Simulation summary

| Crystal | Case | Functional | Remark | Result |
|---|---|---|---|---|
| strained Si(001)-2x1:Cl (−3.0% in-plane, negative for compression) | reaction SiH4(g) + Cl* → H* + SiH3Cl(g) (exchange with a surface group; the two bonds swap partners) at a surface Si atom, 2.22 nm² simulation cell | r2SCAN+rVV10 | not checked against measurements | adsorption energy before reaction, E(adsorbed) − E(separated) -0.11 eV; energy change on going from the separated reactants to the separated products -0.05 eV; pre-desorption reaction energy, from separated reactants to adsorbed products 0.28 eV |
| α-cristobalite SiO2(101) with 4.9 single silanols per nm² | reaction O-MoCl4* + iPrOH → O-MoCl3(OiPr)* + HCl (co-reactant's ligand exchange; following O-H* + MoCl5 → O-MoCl4* + HCl; the grafted Mo is bonded to one O of the surface), 1.63 nm² cell | rev-vdW-DF2//r2SCAN+rVV10 | not checked against measurements | adsorption energy before reaction, E(adsorbed) − E(separated) -1.11 eV; energy change on going from the separated reactants to the separated products 0.05 eV; energy of reaction from isolated reactants to isolated products, at the best site identified -0.56 eV; pre-desorption reaction energy, from separated reactants to adsorbed products -0.35 eV; desorption energy of the gas-phase product 0.40 eV |
| Si0.5Ge0.5(100)-(2×1), with one H on each dimer atom | etch step (*Si)2(*SiH)GeH + HCl(g) → (*Si)(*SiH)GeHCl + *SiH (HCl breaking the Ge-Si back bond), at a site where one Ge atom starts bonded to H at 1.54, Si at 2.40, Si at 2.41, Si at 2.44 Å, 1.22 nm² cell | rev-vdW-DF2//r2SCAN+rVV10 | not checked against measurements; one random arrangement of the alloy | E_ads of the reactant prior to reaction (more negative = stronger binding) -0.18 eV; product energy relative to the isolated reactants, at the most favourable site found 0.04 eV |
| (0001) surface of β-Si3N4 covered by 6.0 NH2 and 6.0 NH per nm² | reaction N-H* + SiH(NMe2)3 → N-Si(NMe2)3* + H2 (first ligand exchange), 1.50 nm² simulation cell | HSE06-D3(BJ)//r2SCAN+rVV10 | not checked against measurements | adsorption energy before reaction, E(adsorbed) − E(separated) -0.69 eV; energy change on going from the separated reactants to the separated products -0.75 eV; pre-desorption reaction energy, from separated reactants to adsorbed products -0.22 eV |